First-principles data

Task: estimate the PBEsol result for EuMnBi2 (P4/nmm, no. 129) (on the lattice of CaMnBi2).
Answer: average nearest-neighbor distance 3.004 Å and average Eu-site bond length (12 nearest neighbors) 3.401 Å

Task: estimate the PBEsol result for HfZrN2 (P4/mmm) (+2.4% biaxial strain in the (001) plane, other dimensions held).
Answer: average nearest-neighbor distance 2.261 Å, shortest N nearest-neighbour distance 2.261 Å and longest N bond length in the first coordination shell 2.318 Å

Task: estimate the PBE0@PBE result for SrZrO3 (Cmcm).
Answer: calculated E_g^dir 6.198 eV

Q: What does r²SCAN give for W2Si3Ge (Amm2) (+2.4% biaxial strain in the (001) plane)?
A: The mean atomic volume is 14.4 Å³/atom.

Task: estimate the LDA result for Bi5Sb3 (R3m).
Answer: mean atomic volume 32.1 Å³/atom

Q: What does GFN1-xTB (tight binding) give for Al5PAs4 (R3m, no. 160)?
A: The single-crystal elastic constant C44 is 25.26 GPa, the Voigt-Reuss-Hill Poisson ratio ν_VRH is 0.310, the empirical Vickers hardness estimate is 4.448 GPa, the polycrystalline longitudinal sound velocity is 5.465 km/s, the transverse sound velocity v_t of the polycrystalline aggregate is 2.868 km/s and the Debye temperature (elastic) is 343.0 K.

Task: estimate the LDA result for an atomically thin sheet of GeTaVS6.
Answer: CBM depth below vacuum 5.57 eV

Q: What does PBEsol give for TaVN2 (P-6m2, no. 187) (+1.2% biaxial strain in the (10-10) plane) (remark: doubtful)?
A: The electronic DOS in a window of about ±0.2 eV centered on the Fermi energy is 0.084 states/eV per atom.

Q: What does mBJ give for Cd3Zn2S3Se2 (R3m)?
A: The CBM effective mass is 0.22 mₑ.

Task: estimate the MACE-MPA-0 (machine-learned potential) result for MnS2 (Pa-3) (-0.75% uniaxial strain along [111]).
Answer: energy difference ΔE with respect to the unstrained lattice 0.441 meV per atom and uniaxial stress (tension positive) -1.372 GPa

Q: What does PBEsol give for K2Hg3Si2S8 (C2, no. 5) (on the lattice of K2Hg3Ge2S8)?
A: The average nearest-neighbor distance is 2.333 Å and the average Si-site bond length (4 nearest neighbors) is 2.143 Å.

Task: estimate the PBEsol+U result for MgCoO2 (Pmn21, no. 31) (remark: not the ground state).
Answer: max. atomic spin moment m_s 2.665 Bohr magnetons